Simulation summary

* InGa3Tl4Se8 (space group P3m1), +1% biaxial strain in the (0001) plane: r2SCAN0 calculated minimum direct band gap 0.941 eV
* BeCu₂GeS₄ (space group I4̄), (001) plane strained biaxially by -1.5%, remaining dimensions unchanged: GW (G0W0 from r2SCAN) calculated minimum direct band gap 2.273 eV, median photon energy hν for optical transitions 6.468 eV
* orthorhombic BeSiN2 (space group Pna21), -1.6% uniaxial strain along [010]: HSE06@PBE calculated minimum direct band gap 6.643 eV
* Mg₅ZnSe₃Te₃ (space group P3m1), (112̄0) plane strained biaxially by -1.5%: TPSSh calculated minimum direct band gap 2.505 eV